Calculations on interstitial H in amorphous Ga-Zn oxide (Ga:Zn = 2:1) (168-atom sample no. 1) with HSE06 + transition-state theory with r2SCAN prefactors (remark: a learned potential made the glass; the activation energy is too high, to judge by measurements) yield a log10 D_eff [cm²/s] (T = 100 °C, E_F = CBM, trapping at q = -1) of -16.6, a log10 D_eff [cm²/s] (T = 200 °C, E_F = CBM, trapping at q = -1) of -13.3, a log10 D_eff [cm²/s] (T = 300 °C, E_F = CBM, trapping at q = -1) of -11.2 and a log10 D_eff [cm²/s] (T = 400 °C, E_F = CBM, trapping at q = -1) of -9.7. With HSE06 on r2SCAN+rVV10 geometries, we obtain for wz-AlN with a cation-site La concentration of 8.33% ((0001)-oriented film at +1% epitaxial strain, biaxial, one Al44La4N48 special quasirandom structure, uniform switching through the hexagonal layered (h-BN-type) phase) (remark: not checked against measurements) a polarisation switching barrier of 378.1 meV per formula unit. With transition-state theory on ωB97M-V//r2SCAN+rVV10, we obtain for the reaction [C4H10N]* + MoO2Cl2 → Cl* + [C4H10N]MoO2Cl at a full inhibitor layer of butylamine (bound by BuNH2 + OH* → C4H10N* + H2O; 3.6 per nm²) on amorphous Al2O3 surface with an OH density of 7.2 nm⁻² (at a gas pressure of 10 Pa, in a 1.11 nm² simulation cell) (remark: not checked against measurements; from a constrained structure, not a true saddle; one patch of a glass that a learned potential made; the slab has a lower form; with estimated vibrations) a log10[k(400 °C)/s⁻¹] for the adsorbed precursor state reacting of 1.9. With optB88-vdW//rev-vdW-DF2, we obtain for the elementary step W(CH3)F5* + H* → WF5* + CH4* on W(110) (remark: the same calculation in rev-vdW-DF2 missed its lab check; only an estimate, as no saddle converged) an activation energy relative to the separately adsorbed reactants of 0.09 eV. With r2SCAN+rVV10 on rev-vdW-DF2 geometries, we obtain for an ordered monolayer of the phosphonic acid C6H6F9O3P (R-PO(OH)2 → RPO3H* + H*, R = 1H,1H,2H,2H-perfluorohexyl, H* on a surface anion) on (-111) face of bare monoclinic HfO2 (remark: not checked against measurements; a small difference, which magnifies errors; at one density or more, protons moved, so the layer isn't quite the equation's product) a ΔE_rxn per additional molecule for a coverage change from 2.29 to 3.44 nm⁻² (exothermic if negative) of -2.9 eV. Calculations on V_O near the SiO2/4H-SiC(1-100) interface (1.2 Å into the amorphous SiO2 from interface 2, at a site bonded to 2 Si, Fermi level at the VBM of 4H-SiC, against O2 molecules) with r2SCAN (remark: one site in one model; the defect moves or rebonds away from this site; not checked against measurements) yield a formation energy of the -1 charge state of 7.94 eV and a formation energy of the -2 charge state of 9.96 eV. Calculations on the gas-phase dissociation Cu(NEtMe) → Cu + NEtMe with CCSD(T)//ωB97X-D3(BJ) (remark: not checked against measurements) yield a dissociation energy at 0 K of 2.16 eV. With LAK on r2SCAN geometries, we obtain for interstitial H (charge 0; as a hydroxyl; nearest metals Ga at 2.4 Å, Ga at 2.6 Å, Ga at 2.6 Å, Ga at 3.2 Å and Ga at 3.2 Å) in amorphous form of Ga2O3 (remark: not checked against measurements; a learned potential made the glass; this form is never the stable one in HSE06) an overall ESR hyperfine broadening from In, Ga and H nuclei (standard deviation σ) of 99.0 mT, an rms EPR linewidth ΔB_rms (whole pattern, In, Ga and H hyperfine structure, top-contributing nucleus left out) of 10.6 mT and a spin PR (fraction of the ~180-atom supercell) of 0.028. With HISS, we obtain for V_O near the a-Al2O3/a-InGaZn4O7 interface (6.7 Å deep in the a-InGaZn4O7 layer measured from interface 2, bonded to 1 Ga, 1 In and 1 Zn) (remark: one site in one model; the glass itself may hold the carrier; not converged with the cell's size; a lower structure may be missing; the same calculation in HSE06 missed its lab check) an ε(+2/0) − E_VBM, a-InGaZn4O7 of 2.43 eV. With RPBE//rev-vdW-DF2, we obtain for dissociation of adsorbed CF into C* and F* on Rh(211) a forward barrier E_a,fwd, referenced to the adsorbed reactant of 0.92 eV. With r2SCAN on r2SCAN+rVV10 geometries, we obtain for a freestanding (112)-oriented tetragonal Hf0.5Zr0.5O2 (P42/nmc) thin film with a thickness of 8 cation layers (indexed with a = 3.6 Å, b = 3.6 Å, c = 5.2 Å, alternating Hf/Zr layers, coverage of 1 H2O per 37 Å² surface cell on each side) (remark: the same calculation in r2SCAN+rVV10 missed its lab check; it may have no barrier to the lower form; only metastable) a specific surface energy (mean of both faces, relative to the crystal and free H2O at 0 K) of 0.68 J m-2. Calculations on the elementary step *N(CH3)2 + *CH3OH → *HN(CH3)2 + *CH3O on the Mo(111) surface with rev-vdW-DF2 yield an O-H separation at the saddle point for the dissociating bond of 1.05 Å, a transition-state N–H distance for the bond being formed of 1.69 Å, an imaginary frequency of the transition state (magnitude, rigid slab) of 56 cm-1, a Bader charge on the adsorbate in the transition state (net) of -0.57 e and a zero-point energy contribution to the forward activation barrier of 0.00 eV.